DFT results

At the RPBE level, fcc Al Σ5 (001) twist grain boundary containing O (0.80 nm² per solute atom) (remark: the same calculation in r2SCAN missed its lab check) shows an impurity segregation energy at the preferred site with respect to an interstitial position in bulk Al (negative = exothermic) of -0.15 eV.
At the HSE06 on r2SCAN geometries level, an H atom (neighbours Ga at 1.59 Å (which has 3 O), Ga at 2.14 Å (2 O); nearest O at 2.64 and 2.78 Å) at an O vacancy holding one H (charge -1; as H on metal; the missing O was bonded to 2 Ga and 1 Zn; nearest metals Ga at 1.8 Å, Ga at 1.8 Å, Zn at 2.4 Å, Zn at 3.0 Å and Zn at 3.3 Å) in amorphous gallium zinc oxide with an atomic Ga:Zn ratio of 1:1 (remark: such values missed their lab check, which had only other elements; a learned potential made the glass; metals trap two of the electrons) shows a quadrupolar coupling C_Q(²H) of 0.079 MHz and an EFG tensor asymmetry of 0.04.
According to DFT-r2SCAN, an O atom (bonded to 1 In, 1 Ga and 1 Zn; 2.69 Å from the defect) at interstitial H (charge -1; as H on metal; nearest metals Zn at 1.6 Å, In at 2.0 Å, Zn at 2.7 Å, Zn at 2.8 Å and Zn at 3.1 Å) in In-Ga-Zn oxide (amorphous, 4:2:3 metal atomic ratio) (remark: such values missed their lab check; a learned potential made the glass; usually not the lowest form at this charge; includes a lasting rearrangement of the glass; the sign means little, as η is near 1) has a C_Q (e²qQ/h) of ¹⁷O of 4.47 MHz and an EFG tensor asymmetry of 0.96.
At the DFT-r2SCAN level, an O atom (bonded to 4 In; 3.75 Å from the defect) at interstitial H (charge -1; as a hydroxyl; nearest metals Ga at 2.5 Å, In at 2.6 Å, In at 2.6 Å, Ga at 2.6 Å and In at 3.1 Å) in In-Ga-Zn oxide (amorphous, 3:1:1 metal atomic ratio) (remark: such values missed their lab check; a learned potential made the glass; metals trap two of the electrons, and in HSE06 such forms are almost never as stable as charge +1) shows a C_Q (e²qQ/h) of ¹⁷O of 3.36 MHz and an EFG tensor asymmetry of 0.45.
At the rev-vdW-DF2 level, AlH(CH₃) adsorbed on Al-terminated γ-TiAl(110) precovered with 17.5 F per nm² (slab cell with a surface area of 1.37 nm²) (remark: this method missed its lab check on clean surfaces; the surface itself rearranges; the layer rearranges into a lower form than its reference; the search may have missed a lower arrangement of the layer; may include a further rebuilding of the surface; it binds differently on the clean surface) shows a ΔE_ads relative to the clean surface (positive = weaker adsorption) of 0.38 eV.
According to DFT-HSE06, Ta on Al's site in GaAl3P4 (P-43m) (an ordered alloy) has a nearest-neighbour Ta–P distance, charge state +2 of 2.40 Å, an off-center displacement of Ta (charge state +2) of 0.01 Å, a nearest-neighbour Ta–P distance, charge state +1 of 2.41 Å, an off-center displacement of Ta (charge state +1) of 0.01 Å, a nearest-neighbour Ta–P distance, charge state 0 of 2.43 Å and an off-center displacement of Ta (charge state 0) of 0.00 Å.
According to optB88-vdW on rev-vdW-DF2 geometries, an ordered monolayer of the alcohol C18H38O (R-OH → RO* + H*, R = octadecyl, H* on a surface anion) on bare tetragonal SrTiO3(001), TiO2-ended (remark: not checked against measurements; a small difference, which magnifies errors; at one density or more, protons moved, so the layer isn't quite the equation's product) has a grafting energy per additional molecule between grafting densities of 3.30 and 4.95 nm⁻² (negative = favourable) of -3.3 eV.
At the DFT-r2SCAN level, a defect pair of the Ca vacancy and interstitial F in fluorite calcium difluoride (charge -1, C3v symmetry, local vibrational mode: the only one, mainly a stretch of F-F) (remark: the structure may be metastable in r2SCAN) shows a harmonic wavenumber of 943 cm⁻¹.